Relaxed structures from a DFT study of the reaction Sb2(g) → Sb2* (adsorption of a growth species) on clean InAs(001)-β2(2×4)

They can include metastable forms and reference structures, such as a clean host or a free molecule. Learned potentials proposed many of the starting structures, and made any amorphous part.

A slab (As56H24In44Sb2), relaxed in r2SCAN+rVV10 with the first 56 atoms held:
126
Lattice="17.2042 0 0 0 17.2042 0 0 0 25" pbc="T T F"
H 0.987 0 6
H 3.314 0 6
H 7.615 0 6
H 9.589 0 6
H 11.916 0 6
H 16.217 0 6
H 3.314 4.301 6
H 5.288 4.301 6
H 7.615 4.301 6
H 11.916 4.301 6
H 13.89 4.301 6
H 16.217 4.301 6
H 0.987 8.602 6
H 3.314 8.602 6
H 7.615 8.602 6
H 9.589 8.602 6
H 11.916 8.602 6
H 16.217 8.602 6
H 3.314 12.903 6
H 5.288 12.903 6
H 7.615 12.903 6
H 11.916 12.903 6
H 13.89 12.903 6
H 16.217 12.903 6
As 2.15 0 6.994
As 6.452 0 6.994
As 10.753 0 6.994
As 15.054 0 6.994
As 2.15 4.301 6.994
As 6.452 4.301 6.994
As 10.753 4.301 6.994
As 15.054 4.301 6.994
As 2.15 8.602 6.994
As 6.452 8.602 6.994
As 10.753 8.602 6.994
As 15.054 8.602 6.994
As 2.15 12.903 6.994
As 6.452 12.903 6.994
As 10.753 12.903 6.994
As 15.054 12.903 6.994
In 2.15 2.15 8.514
In 6.452 2.15 8.514
In 10.753 2.15 8.514
In 15.054 2.15 8.514
In 2.15 6.452 8.514
In 6.452 6.452 8.514
In 10.753 6.452 8.514
In 15.054 6.452 8.514
In 2.15 10.753 8.514
In 6.452 10.753 8.514
In 10.753 10.753 8.514
In 15.054 10.753 8.514
In 2.15 15.054 8.514
In 6.452 15.054 8.514
In 10.753 15.054 8.514
In 15.054 15.054 8.514
As 12.898 10.888 9.929
As 4.324 2.181 10.029
As 8.615 2.178 10.014
As 12.897 2.189 9.977
As 0.049 2.296 9.967
As 8.616 6.222 9.989
As 4.325 6.423 10.042
As 4.328 10.773 10.036
As 0.036 10.865 10.009
As 8.628 14.846 10.028
As 4.328 15.017 10.03
As 12.96 6.448 10.093
As 8.647 10.749 10.062
As 0.001 15.072 10.112
As 12.967 15.134 10.106
As 17.181 6.439 10.168
In 8.685 8.43 11.343
In 8.699 17.115 11.336
In 13.153 8.756 11.371
In 13.317 0.147 11.55
In 16.985 0.172 11.486
In 4.42 8.599 11.485
In 4.391 17.201 11.461
In 17.126 8.741 11.562
In 4.487 12.897 11.642
In 13.078 12.939 11.627
In 8.626 4.205 11.71
In 13.114 4.23 11.677
In 17.127 4.248 11.737
In 4.432 4.295 11.652
In 0.006 12.914 11.677
In 8.747 12.797 11.755
As 2.104 0.018 12.844
As 10.958 8.469 12.81
As 10.948 17.12 12.777
As 6.578 17.18 12.843
As 6.61 8.58 12.879
As 2.169 8.643 12.953
As 15.008 9.86 13.028
As 10.791 4.212 13.212
As 2.255 4.306 13.234
As 15.133 12.322 13.213
As 2.303 12.905 13.216
As 15.17 0.938 13.272
As 15.107 3.443 13.283
As 10.93 12.786 13.288
As 6.584 12.869 13.332
As 6.522 4.281 13.354
In 10.193 1.886 14.286
Sb 13.01 7.085 14.268
In 10.25 15.126 14.308
In 2.921 15.231 14.317
In 2.914 1.987 14.352
In 2.941 6.593 14.384
In 3.034 10.646 14.398
In 10.987 10.39 14.641
In 6.58 15.266 14.642
In 6.577 1.873 14.661
In 10.333 6.394 14.71
In 6.593 6.684 14.688
In 6.785 10.493 14.68
Sb 13.765 9.541 15.392
As 8.673 1.174 16.246
As 8.89 9.853 16.228
As 4.486 15.943 16.24
As 8.679 15.897 16.227
As 4.488 1.222 16.255
As 4.508 7.362 16.28
As 4.632 9.848 16.26
As 8.612 7.388 16.35

A slab (As56H24In44Sb2), relaxed in r2SCAN+rVV10 with the first 56 atoms held:
126
Lattice="17.2042 0 0 0 17.2042 0 0 0 25" pbc="T T F"
H 0.987 0 6
H 3.314 0 6
H 7.615 0 6
H 9.589 0 6
H 11.916 0 6
H 16.217 0 6
H 3.314 4.301 6
H 5.288 4.301 6
H 7.615 4.301 6
H 11.916 4.301 6
H 13.89 4.301 6
H 16.217 4.301 6
H 0.987 8.602 6
H 3.314 8.602 6
H 7.615 8.602 6
H 9.589 8.602 6
H 11.916 8.602 6
H 16.217 8.602 6
H 3.314 12.903 6
H 5.288 12.903 6
H 7.615 12.903 6
H 11.916 12.903 6
H 13.89 12.903 6
H 16.217 12.903 6
As 2.15 0 6.994
As 6.452 0 6.994
As 10.753 0 6.994
As 15.054 0 6.994
As 2.15 4.301 6.994
As 6.452 4.301 6.994
As 10.753 4.301 6.994
As 15.054 4.301 6.994
As 2.15 8.602 6.994
As 6.452 8.602 6.994
As 10.753 8.602 6.994
As 15.054 8.602 6.994
As 2.15 12.903 6.994
As 6.452 12.903 6.994
As 10.753 12.903 6.994
As 15.054 12.903 6.994
In 2.15 2.15 8.514
In 6.452 2.15 8.514
In 10.753 2.15 8.514
In 15.054 2.15 8.514
In 2.15 6.452 8.514
In 6.452 6.452 8.514
In 10.753 6.452 8.514
In 15.054 6.452 8.514
In 2.15 10.753 8.514
In 6.452 10.753 8.514
In 10.753 10.753 8.514
In 15.054 10.753 8.514
In 2.15 15.054 8.514
In 6.452 15.054 8.514
In 10.753 15.054 8.514
In 15.054 15.054 8.514
As 12.902 2.106 9.964
As 4.326 2.187 10.029
As 8.622 2.241 10.017
As 0.051 2.265 9.966
As 8.618 6.345 10.013
As 4.324 6.44 10.041
As 12.895 10.74 9.966
As 0.034 10.836 10.026
As 4.322 10.777 10.039
As 8.619 10.867 10.015
As 8.627 14.914 10.032
As 4.326 15.02 10.033
As 12.974 6.389 10.101
As 17.19 6.388 10.145
As 0.001 15.061 10.112
As 12.968 15.104 10.111
In 8.675 8.61 11.342
In 8.704 17.182 11.341
In 4.401 0.004 11.459
In 16.996 0.152 11.497
In 4.395 8.61 11.5
In 13.146 8.622 11.483
In 17.115 8.665 11.538
In 13.324 0.1 11.582
In 13.163 4.153 11.611
In 4.462 4.31 11.641
In 4.482 12.9 11.649
In 12.858 12.87 11.561
In 17.156 4.212 11.734
In 8.691 4.293 11.689
In 0.147 12.907 11.666
In 8.698 12.87 11.753
As 2.116 0.023 12.848
As 6.583 -0.001 12.847
As 10.946 -0.002 12.791
As 10.883 8.595 12.768
As 6.588 8.614 12.871
As 15.093 12.17 12.942
As 2.143 8.624 12.965
As 15.011 9.654 13.092
As 2.285 4.31 13.226
As 10.899 4.264 13.2
As 15.184 0.91 13.283
As 15.127 3.412 13.271
As 6.567 4.308 13.33
As 10.85 12.836 13.312
As 2.326 12.906 13.273
As 6.561 12.89 13.354
In 2.927 1.998 14.349
In 10.214 1.971 14.322
In 10.227 6.584 14.282
In 10.246 15.203 14.303
In 2.925 15.256 14.346
In 2.983 6.591 14.383
In 2.979 10.613 14.449
In 6.586 1.91 14.649
In 6.648 6.704 14.674
In 11.015 10.443 14.655
In 6.774 10.5 14.696
In 6.588 15.294 14.651
Sb 15.247 12.357 15.523
Sb 13.808 9.965 15.555
As 8.895 9.848 16.219
As 8.684 15.949 16.236
As 8.669 1.226 16.254
As 4.501 1.251 16.255
As 4.563 7.357 16.278
As 8.762 7.375 16.26
As 4.628 9.845 16.279
As 4.501 15.973 16.256

A slab (As56H24In44Sb2), relaxed in r2SCAN+rVV10 with the first 56 atoms held:
126
Lattice="17.2042 0 0 0 17.2042 0 0 0 25" pbc="T T F"
H 0.987 0 6
H 3.314 0 6
H 7.615 0 6
H 9.589 0 6
H 11.916 0 6
H 16.217 0 6
H 3.314 4.301 6
H 5.288 4.301 6
H 7.615 4.301 6
H 11.916 4.301 6
H 13.89 4.301 6
H 16.217 4.301 6
H 0.987 8.602 6
H 3.314 8.602 6
H 7.615 8.602 6
H 9.589 8.602 6
H 11.916 8.602 6
H 16.217 8.602 6
H 3.314 12.903 6
H 5.288 12.903 6
H 7.615 12.903 6
H 11.916 12.903 6
H 13.89 12.903 6
H 16.217 12.903 6
As 2.15 0 6.994
As 6.452 0 6.994
As 10.753 0 6.994
As 15.054 0 6.994
As 2.15 4.301 6.994
As 6.452 4.301 6.994
As 10.753 4.301 6.994
As 15.054 4.301 6.994
As 2.15 8.602 6.994
As 6.452 8.602 6.994
As 10.753 8.602 6.994
As 15.054 8.602 6.994
As 2.15 12.903 6.994
As 6.452 12.903 6.994
As 10.753 12.903 6.994
As 15.054 12.903 6.994
In 2.15 2.15 8.514
In 6.452 2.15 8.514
In 10.753 2.15 8.514
In 15.054 2.15 8.514
In 2.15 6.452 8.514
In 6.452 6.452 8.514
In 10.753 6.452 8.514
In 15.054 6.452 8.514
In 2.15 10.753 8.514
In 6.452 10.753 8.514
In 10.753 10.753 8.514
In 15.054 10.753 8.514
In 2.15 15.054 8.514
In 6.452 15.054 8.514
In 10.753 15.054 8.514
In 15.054 15.054 8.514
As 12.899 2.111 9.97
As 0.049 2.239 9.961
As 4.324 2.169 10.027
As 8.607 6.338 10.016
As 4.323 6.416 10.028
As 0.046 10.849 9.964
As 4.322 10.788 10.026
As 12.906 10.752 9.951
As 8.606 10.873 10.013
As 4.325 15.034 10.03
As 8.628 2.291 10.055
As 12.981 6.418 10.115
As 17.19 6.405 10.123
As 8.629 14.918 10.058
As 12.975 15.049 10.134
As 17.191 15.014 10.129
In 8.716 0.003 11.344
In 8.652 8.606 11.316
In 4.355 8.603 11.446
In 4.39 0 11.478
In 16.975 0.117 11.476
In 13.282 8.679 11.49
In 16.913 8.714 11.451
In 13.332 0.075 11.552
In 13.14 4.166 11.619
In 4.431 4.289 11.627
In 13.142 12.802 11.619
In 4.425 12.912 11.629
In 17.116 4.216 11.684
In 17.103 12.827 11.69
In 8.749 4.363 11.771
In 8.745 12.843 11.773
As 10.904 8.611 12.59
As 2.098 0.007 12.849
As 6.585 0.001 12.848
As 10.96 0.006 12.798
As 2.043 8.61 12.791
As 6.525 8.604 12.868
As 2.237 4.272 13.187
As 15.117 9.494 13.242
As 2.23 12.928 13.19
As 15.177 0.909 13.262
As 15.124 3.411 13.252
As 6.533 4.279 13.326
As 10.955 4.369 13.294
As 15.106 11.997 13.255
As 10.952 12.83 13.296
As 6.528 12.923 13.327
In 2.904 1.98 14.347
In 10.274 2.011 14.325
In 2.743 6.61 14.293
In 2.74 10.597 14.312
In 2.905 15.226 14.332
In 10.271 15.196 14.311
In 10.985 6.822 14.505
In 10.995 10.393 14.515
In 6.238 6.645 14.603
In 6.239 10.556 14.611
In 6.574 1.888 14.674
In 6.574 15.314 14.669
As 8.619 7.372 15.687
As 8.622 9.827 15.69
As 8.692 1.238 16.238
As 8.694 15.959 16.232
As 4.476 1.238 16.263
As 4.261 7.36 16.263
As 4.265 9.841 16.273
As 4.472 15.959 16.255
Sb 12.244 8.608 16.473
Sb 9.658 8.597 17.794

A slab (As56H24In44Sb2), relaxed in r2SCAN+rVV10 with the first 56 atoms held:
126
Lattice="17.2042 0 0 0 17.2042 0 0 0 25" pbc="T T F"
H 0.987 0 6
H 3.314 0 6
H 7.615 0 6
H 9.589 0 6
H 11.916 0 6
H 16.217 0 6
H 3.314 4.301 6
H 5.288 4.301 6
H 7.615 4.301 6
H 11.916 4.301 6
H 13.89 4.301 6
H 16.217 4.301 6
H 0.987 8.602 6
H 3.314 8.602 6
H 7.615 8.602 6
H 9.589 8.602 6
H 11.916 8.602 6
H 16.217 8.602 6
H 3.314 12.903 6
H 5.288 12.903 6
H 7.615 12.903 6
H 11.916 12.903 6
H 13.89 12.903 6
H 16.217 12.903 6
As 2.15 0 6.994
As 6.452 0 6.994
As 10.753 0 6.994
As 15.054 0 6.994
As 2.15 4.301 6.994
As 6.452 4.301 6.994
As 10.753 4.301 6.994
As 15.054 4.301 6.994
As 2.15 8.602 6.994
As 6.452 8.602 6.994
As 10.753 8.602 6.994
As 15.054 8.602 6.994
As 2.15 12.903 6.994
As 6.452 12.903 6.994
As 10.753 12.903 6.994
As 15.054 12.903 6.994
In 2.15 2.15 8.514
In 6.452 2.15 8.514
In 10.753 2.15 8.514
In 15.054 2.15 8.514
In 2.15 6.452 8.514
In 6.452 6.452 8.514
In 10.753 6.452 8.514
In 15.054 6.452 8.514
In 2.15 10.753 8.514
In 6.452 10.753 8.514
In 10.753 10.753 8.514
In 15.054 10.753 8.514
In 2.15 15.054 8.514
In 6.452 15.054 8.514
In 10.753 15.054 8.514
In 15.054 15.054 8.514
As 12.896 2.035 9.955
As 0.048 2.243 9.975
As 4.322 2.183 10.031
As 8.615 2.237 10.016
As 4.323 6.422 10.032
As 8.612 6.38 10.01
As 12.898 10.689 9.977
As 4.327 10.785 10.025
As 8.631 10.826 10.04
As 0.048 10.86 9.965
As 4.327 15.024 10.029
As 8.632 14.979 10.043
As 12.968 6.488 10.114
As 17.194 6.453 10.121
As 12.974 15.023 10.135
As 17.191 15.022 10.134
In 8.748 0.024 11.424
In 8.754 8.583 11.431
In 4.404 0 11.462
In 17.003 0.116 11.504
In 12.898 4.191 11.466
In 4.405 8.606 11.461
In 16.983 8.75 11.503
In 13.297 0.018 11.6
In 0.102 4.274 11.647
In 4.404 4.303 11.645
In 8.471 4.315 11.643
In 13.311 8.686 11.621
In 13.157 12.76 11.607
In 4.453 12.902 11.641
In 17.138 12.833 11.703
In 8.691 12.899 11.694
As 2.113 8.622 12.835
As 2.117 0 12.851
As 6.582 0.001 12.857
As 10.988 0.035 12.891
As 15.064 3.364 12.862
As 10.987 8.518 12.903
As 6.581 8.604 12.858
As 10.707 4.272 13.029
As 2.262 12.902 13.201
As 10.887 12.877 13.227
As 15.164 0.875 13.287
As 2.26 4.301 13.277
As 15.188 9.521 13.294
As 15.125 12.027 13.261
As 6.555 12.902 13.326
As 6.463 4.303 13.368
In 2.896 6.653 14.348
In 2.909 10.6 14.34
In 10.222 10.556 14.344
In 2.915 15.205 14.33
In 10.217 15.202 14.336
In 2.912 1.962 14.368
In 10.446 6.5 14.539
In 10.547 2.034 14.557
In 6.605 1.891 14.675
In 6.58 6.711 14.674
In 6.573 10.511 14.664
In 6.579 15.294 14.66
Sb 14.625 4.958 14.89
Sb 12.181 4.228 15.754
As 4.477 15.947 16.247
As 4.491 1.226 16.264
As 8.68 1.262 16.254
As 8.648 7.334 16.27
As 4.468 7.376 16.259
As 8.654 9.817 16.264
As 4.473 9.858 16.255
As 8.665 15.981 16.256

A slab (As56H24In44Sb2), relaxed in r2SCAN+rVV10 with the first 56 atoms held:
126
Lattice="17.2042 0 0 0 17.2042 0 0 0 25" pbc="T T F"
H 0.987 0 6
H 3.314 0 6
H 7.615 0 6
H 9.589 0 6
H 11.916 0 6
H 16.217 0 6
H 3.314 4.301 6
H 5.288 4.301 6
H 7.615 4.301 6
H 11.916 4.301 6
H 13.89 4.301 6
H 16.217 4.301 6
H 0.987 8.602 6
H 3.314 8.602 6
H 7.615 8.602 6
H 9.589 8.602 6
H 11.916 8.602 6
H 16.217 8.602 6
H 3.314 12.903 6
H 5.288 12.903 6
H 7.615 12.903 6
H 11.916 12.903 6
H 13.89 12.903 6
H 16.217 12.903 6
As 2.15 0 6.994
As 6.452 0 6.994
As 10.753 0 6.994
As 15.054 0 6.994
As 2.15 4.301 6.994
As 6.452 4.301 6.994
As 10.753 4.301 6.994
As 15.054 4.301 6.994
As 2.15 8.602 6.994
As 6.452 8.602 6.994
As 10.753 8.602 6.994
As 15.054 8.602 6.994
As 2.15 12.903 6.994
As 6.452 12.903 6.994
As 10.753 12.903 6.994
As 15.054 12.903 6.994
In 2.15 2.15 8.514
In 6.452 2.15 8.514
In 10.753 2.15 8.514
In 15.054 2.15 8.514
In 2.15 6.452 8.514
In 6.452 6.452 8.514
In 10.753 6.452 8.514
In 15.054 6.452 8.514
In 2.15 10.753 8.514
In 6.452 10.753 8.514
In 10.753 10.753 8.514
In 15.054 10.753 8.514
In 2.15 15.054 8.514
In 6.452 15.054 8.514
In 10.753 15.054 8.514
In 15.054 15.054 8.514
As 12.899 2.127 9.975
As 4.325 2.18 10.024
As 0.048 2.251 9.967
As 8.627 2.275 10.034
As 8.616 6.337 10.015
As 4.321 6.428 10.031
As 4.32 10.775 10.029
As 12.894 10.771 9.965
As 0.047 10.884 9.963
As 8.618 10.87 10.011
As 8.629 14.927 10.041
As 4.324 15.029 10.027
As 12.97 6.388 10.117
As 17.195 6.351 10.116
As 17.189 15.014 10.135
As 12.972 15.06 10.136
In 8.706 0.001 11.344
In 8.604 8.605 11.326
In 17.185 8.679 11.356
In 4.394 0.004 11.464
In 16.981 0.124 11.481
In 4.369 8.601 11.478
In 13.067 8.646 11.467
In 13.321 0.089 11.561
In 4.458 4.3 11.634
In 13.081 12.827 11.649
In 4.453 12.904 11.628
In 13.138 4.159 11.668
In 17.148 4.192 11.743
In 8.708 4.328 11.744
In 17.157 12.844 11.73
In 8.706 12.869 11.752
As 2.102 0.014 12.84
As 6.58 0.003 12.844
As 10.949 0.011 12.799
As 10.8 8.626 12.753
As 2.111 8.613 12.908
As 6.533 8.601 12.867
As 15.168 9.591 12.864
As 2.274 4.292 13.209
As 2.268 12.909 13.211
As 15.176 0.899 13.271
As 15.128 3.403 13.292
As 6.546 4.307 13.334
As 10.904 4.344 13.28
As 15.091 12.055 13.274
As 10.896 12.847 13.297
As 6.539 12.897 13.33
In 2.914 1.983 14.343
In 10.234 2.002 14.332
In 2.909 15.231 14.321
In 10.244 15.211 14.314
In 2.906 6.587 14.361
In 2.91 10.622 14.376
In 10.466 6.702 14.519
In 6.575 1.909 14.649
In 10.617 10.502 14.615
In 6.576 15.293 14.641
In 6.582 6.696 14.674
In 6.594 10.511 14.67
Sb 14.7 7.914 14.811
Sb 12.457 8.662 16
As 4.488 1.233 16.249
As 8.666 1.234 16.245
As 4.483 15.954 16.237
As 8.67 15.956 16.234
As 4.461 7.363 16.258
As 8.628 7.371 16.27
As 4.472 9.852 16.26
As 8.634 9.866 16.252

A slab (As56H24In44Sb2), relaxed in r2SCAN+rVV10 with the first 56 atoms held:
126
Lattice="17.2042 0 0 0 17.2042 0 0 0 25" pbc="T T F"
H 0.987 0 6
H 3.314 0 6
H 7.615 0 6
H 9.589 0 6
H 11.916 0 6
H 16.217 0 6
H 3.314 4.301 6
H 5.288 4.301 6
H 7.615 4.301 6
H 11.916 4.301 6
H 13.89 4.301 6
H 16.217 4.301 6
H 0.987 8.602 6
H 3.314 8.602 6
H 7.615 8.602 6
H 9.589 8.602 6
H 11.916 8.602 6
H 16.217 8.602 6
H 3.314 12.903 6
H 5.288 12.903 6
H 7.615 12.903 6
H 11.916 12.903 6
H 13.89 12.903 6
H 16.217 12.903 6
As 2.15 0 6.994
As 6.452 0 6.994
As 10.753 0 6.994
As 15.054 0 6.994
As 2.15 4.301 6.994
As 6.452 4.301 6.994
As 10.753 4.301 6.994
As 15.054 4.301 6.994
As 2.15 8.602 6.994
As 6.452 8.602 6.994
As 10.753 8.602 6.994
As 15.054 8.602 6.994
As 2.15 12.903 6.994
As 6.452 12.903 6.994
As 10.753 12.903 6.994
As 15.054 12.903 6.994
In 2.15 2.15 8.514
In 6.452 2.15 8.514
In 10.753 2.15 8.514
In 15.054 2.15 8.514
In 2.15 6.452 8.514
In 6.452 6.452 8.514
In 10.753 6.452 8.514
In 15.054 6.452 8.514
In 2.15 10.753 8.514
In 6.452 10.753 8.514
In 10.753 10.753 8.514
In 15.054 10.753 8.514
In 2.15 15.054 8.514
In 6.452 15.054 8.514
In 10.753 15.054 8.514
In 15.054 15.054 8.514
As 12.896 2.057 9.959
As 4.322 2.183 10.033
As 0.044 2.268 9.992
As 8.615 2.251 10.013
As 8.614 6.34 10.01
As 4.324 6.424 10.035
As 12.904 10.689 9.971
As 4.328 10.772 10.03
As 8.621 10.838 10.018
As 0.05 10.852 9.973
As 8.623 14.94 10.02
As 4.327 15.016 10.031
As 12.973 6.483 10.14
As 17.192 6.473 10.135
As 12.969 15.027 10.117
As 17.2 15.021 10.119
In 8.702 17.199 11.344
In 8.706 8.579 11.372
In 17.027 0.107 11.478
In 12.889 4.183 11.514
In 4.399 8.601 11.482
In 16.967 8.763 11.547
In 4.401 17.199 11.456
In 13.299 0.021 11.561
In 4.45 4.305 11.645
In 13.163 12.772 11.584
In 4.461 12.891 11.64
In 0.162 4.308 11.672
In 8.604 4.299 11.697
In 13.286 8.699 11.65
In 17.157 12.845 11.694
In 8.694 12.884 11.695
As 10.917 8.565 12.809
As 6.58 17.2 12.849
As 10.945 17.182 12.8
As 15.115 3.285 12.902
As 2.113 8.61 12.873
As 6.588 8.594 12.863
As 2.119 17.198 12.854
As 10.756 4.332 13.208
As 15.134 12.12 13.247
As 2.275 12.887 13.207
As 10.9 12.885 13.207
As 15.18 0.813 13.258
As 2.313 4.315 13.295
As 15.159 9.61 13.305
As 6.565 12.888 13.328
As 6.517 4.306 13.355
In 10.234 1.988 14.291
In 10.222 10.571 14.312
In 2.92 15.193 14.326
In 10.208 15.188 14.31
In 2.926 1.958 14.359
In 2.978 6.661 14.373
In 2.948 10.589 14.357
In 6.578 15.283 14.644
In 6.581 1.902 14.654
In 6.711 6.706 14.686
In 10.857 6.681 14.693
In 6.626 10.495 14.677
Sb 13.793 6.674 14.803
Sb 13.647 4.019 14.962
As 8.684 1.24 16.232
As 4.486 15.939 16.241
As 8.669 15.962 16.24
As 4.5 1.218 16.263
As 8.797 7.329 16.261
As 4.572 7.371 16.266
As 8.724 9.808 16.277
As 4.529 9.856 16.266

A slab (As56H24In44Sb2), relaxed in r2SCAN+rVV10 with the first 56 atoms held:
126
Lattice="17.2042 0 0 0 17.2042 0 0 0 25" pbc="T T F"
H 0.987 0 6
H 3.314 0 6
H 7.615 0 6
H 9.589 0 6
H 11.916 0 6
H 16.217 0 6
H 3.314 4.301 6
H 5.288 4.301 6
H 7.615 4.301 6
H 11.916 4.301 6
H 13.89 4.301 6
H 16.217 4.301 6
H 0.987 8.602 6
H 3.314 8.602 6
H 7.615 8.602 6
H 9.589 8.602 6
H 11.916 8.602 6
H 16.217 8.602 6
H 3.314 12.903 6
H 5.288 12.903 6
H 7.615 12.903 6
H 11.916 12.903 6
H 13.89 12.903 6
H 16.217 12.903 6
As 2.15 0 6.994
As 6.452 0 6.994
As 10.753 0 6.994
As 15.054 0 6.994
As 2.15 4.301 6.994
As 6.452 4.301 6.994
As 10.753 4.301 6.994
As 15.054 4.301 6.994
As 2.15 8.602 6.994
As 6.452 8.602 6.994
As 10.753 8.602 6.994
As 15.054 8.602 6.994
As 2.15 12.903 6.994
As 6.452 12.903 6.994
As 10.753 12.903 6.994
As 15.054 12.903 6.994
In 2.15 2.15 8.514
In 6.452 2.15 8.514
In 10.753 2.15 8.514
In 15.054 2.15 8.514
In 2.15 6.452 8.514
In 6.452 6.452 8.514
In 10.753 6.452 8.514
In 15.054 6.452 8.514
In 2.15 10.753 8.514
In 6.452 10.753 8.514
In 10.753 10.753 8.514
In 15.054 10.753 8.514
In 2.15 15.054 8.514
In 6.452 15.054 8.514
In 10.753 15.054 8.514
In 15.054 15.054 8.514
As 12.898 2.086 9.965
As 4.323 2.182 10.033
As 0.046 2.26 9.99
As 8.618 2.259 10.017
As 8.616 6.34 10.011
As 4.325 6.424 10.036
As 12.902 10.707 9.966
As 0.05 10.84 9.976
As 4.327 10.771 10.031
As 8.62 10.843 10.016
As 8.623 14.946 10.021
As 4.327 15.017 10.031
As 12.963 6.483 10.123
As 17.192 6.45 10.14
As 12.971 15.032 10.122
As 17.199 15.007 10.121
In 8.703 0.002 11.345
In 8.698 8.583 11.363
In 17.027 0.099 11.471
In 12.902 4.205 11.547
In 4.395 8.6 11.483
In 16.962 8.742 11.54
In 4.402 17.2 11.458
In 13.296 0.039 11.553
In 4.463 4.305 11.644
In 13.269 8.7 11.618
In 13.17 12.777 11.595
In 4.458 12.891 11.64
In 0.146 4.282 11.691
In 8.646 4.309 11.707
In 17.152 12.828 11.701
In 8.692 12.889 11.693
As 10.906 8.569 12.798
As 6.581 17.199 12.849
As 10.945 17.182 12.801
As 15.096 3.289 12.917
As 2.107 8.608 12.873
As 6.585 8.594 12.862
As 2.119 17.198 12.854
As 10.794 4.324 13.229
As 2.274 12.885 13.209
As 10.899 12.887 13.206
As 15.185 0.806 13.253
As 2.321 4.31 13.289
As 6.54 4.306 13.349
As 15.141 9.572 13.293
As 15.132 12.087 13.259
As 6.563 12.888 13.326
In 10.245 1.982 14.304
In 10.22 10.573 14.305
In 2.921 15.194 14.326
In 10.209 15.188 14.31
In 2.93 1.956 14.359
In 2.976 6.658 14.368
In 2.945 10.587 14.356
Sb 13.725 6.491 14.499
In 6.579 15.282 14.644
In 6.587 1.903 14.652
In 6.707 6.703 14.683
In 10.807 6.672 14.666
In 6.623 10.496 14.674
Sb 14.218 3.931 15.315
As 8.686 1.235 16.235
As 4.488 15.94 16.241
As 8.669 15.957 16.241
As 4.506 1.218 16.261
As 8.79 7.335 16.266
As 4.57 7.369 16.262
As 8.723 9.816 16.273
As 4.528 9.854 16.264

A slab (As56H24In44Sb2), relaxed in r2SCAN+rVV10 with the first 56 atoms held:
126
Lattice="17.2042 0 0 0 17.2042 0 0 0 25" pbc="T T F"
H 0.987 0 6
H 3.314 0 6
H 7.615 0 6
H 9.589 0 6
H 11.916 0 6
H 16.217 0 6
H 3.314 4.301 6
H 5.288 4.301 6
H 7.615 4.301 6
H 11.916 4.301 6
H 13.89 4.301 6
H 16.217 4.301 6
H 0.987 8.602 6
H 3.314 8.602 6
H 7.615 8.602 6
H 9.589 8.602 6
H 11.916 8.602 6
H 16.217 8.602 6
H 3.314 12.903 6
H 5.288 12.903 6
H 7.615 12.903 6
H 11.916 12.903 6
H 13.89 12.903 6
H 16.217 12.903 6
As 2.15 0 6.994
As 6.452 0 6.994
As 10.753 0 6.994
As 15.054 0 6.994
As 2.15 4.301 6.994
As 6.452 4.301 6.994
As 10.753 4.301 6.994
As 15.054 4.301 6.994
As 2.15 8.602 6.994
As 6.452 8.602 6.994
As 10.753 8.602 6.994
As 15.054 8.602 6.994
As 2.15 12.903 6.994
As 6.452 12.903 6.994
As 10.753 12.903 6.994
As 15.054 12.903 6.994
In 2.15 2.15 8.514
In 6.452 2.15 8.514
In 10.753 2.15 8.514
In 15.054 2.15 8.514
In 2.15 6.452 8.514
In 6.452 6.452 8.514
In 10.753 6.452 8.514
In 15.054 6.452 8.514
In 2.15 10.753 8.514
In 6.452 10.753 8.514
In 10.753 10.753 8.514
In 15.054 10.753 8.514
In 2.15 15.054 8.514
In 6.452 15.054 8.514
In 10.753 15.054 8.514
In 15.054 15.054 8.514
As 12.9 2.104 9.966
As 0.048 2.248 9.964
As 4.325 2.18 10.026
As 8.621 2.268 10.018
As 4.326 6.423 10.029
As 8.629 6.392 10.037
As 12.894 10.681 9.977
As 0.048 10.831 9.974
As 4.323 10.78 10.031
As 8.62 10.861 10.017
As 8.619 14.95 10.021
As 4.323 15.02 10.032
As 12.971 6.416 10.122
As 17.194 6.395 10.125
As 17.191 15.031 10.13
As 12.97 15.07 10.13
In 8.695 0.007 11.345
In 8.737 8.644 11.416
In 4.39 0.001 11.459
In 16.983 0.135 11.494
In 4.404 8.601 11.468
In 17.006 8.689 11.478
In 13.317 0.089 11.578
In 13.154 4.165 11.607
In 4.449 4.3 11.636
In 13.253 8.619 11.573
In 12.855 12.803 11.558
In 4.453 12.899 11.643
In 17.146 4.217 11.708
In 8.684 4.324 11.693
In 0.121 12.842 11.664
In 8.641 12.895 11.707
As 2.103 0.013 12.844
As 6.572 0.001 12.846
As 10.94 0.029 12.792
As 2.112 8.601 12.85
As 6.581 8.603 12.86
As 10.959 8.661 12.876
As 15.073 11.907 12.894
As 2.264 4.299 13.207
As 10.888 4.304 13.213
As 15.155 9.433 13.241
As 15.175 0.913 13.276
As 15.122 3.416 13.257
As 6.55 4.305 13.323
As 2.294 12.89 13.267
As 6.528 12.891 13.344
As 10.777 12.864 13.254
In 2.908 1.994 14.341
In 10.198 2.004 14.323
In 2.921 6.608 14.332
In 10.211 6.622 14.325
In 2.899 15.243 14.343
In 10.237 15.225 14.291
In 2.928 10.554 14.371
In 6.567 1.911 14.648
In 6.572 15.293 14.645
In 6.586 6.695 14.666
In 6.647 10.492 14.684
In 10.761 10.546 14.722
Sb 14.95 12.601 15.435
As 4.48 1.244 16.249
As 8.654 1.232 16.247
As 4.482 7.349 16.25
As 4.482 15.965 16.248
As 8.674 15.953 16.226
As 8.671 7.364 16.267
As 4.511 9.833 16.26
As 8.701 9.842 16.257
Sb 12.776 11.567 16.498
